* TaWSi2 (Pmc21): LAK (remark: doubtful: it includes the strain energy of another functional's geometry) ΔEf -0.12 eV per atom
* PtNi3Si4 (R3): PBE (remark: doubtful: it includes the strain energy of another functional's geometry) ΔEf -0.34 eV per atom
* Y2CoSiGe (C2/m): PBE ΔEf -0.80 eV per atom
* Zn4SSe2Te (Amm2): PET-OMAD-S (machine-learned potential) ΔEf -0.61 eV per atom
* Al2AsP (P3m1): PBE+D3 ΔEf -0.55 eV per atom
* AlNbN2 (P-6): SevenNet-l3i5 (machine-learned potential) ΔEf -0.82 eV per atom
* Hg4SeTe3 (R-3m): PBEsol ΔEf -0.17 eV per atom
* AgNiSn2 (P-3m1): PBEsol ΔEf -0.07 eV per atom